Simulation summary

When Ru$_{60}$Si$_{15}$O$_{25}$ in amorphous form (prepared by the melt-quenching technique) is calculated with DFT-PBEsol (remark: its elements have begun to separate, so it may depend on the cell's size; not fully relaxed; a learned potential made the glass), the typical distance from Si to the nearest Si is 2.96 Å, the typical distance from Si to the nearest O is 1.65 Å, the typical distance from Si to the nearest Ru is 2.43 Å, the typical distance from O to the nearest O is 2.56 Å, the typical distance from O to the nearest Ru is 2.20 Å and the typical distance from Ru to the nearest Ru is 2.50 Å.